NaCaTlGe [F-43m] by PET-OMat-S (machine-learned potential) => longitudinal acoustic velocity (polycrystalline average) 3.039 km s⁻¹, shear sound speed (polycrystalline) 1.645 km s⁻¹, Debye temperature from elastic constants 184.5 K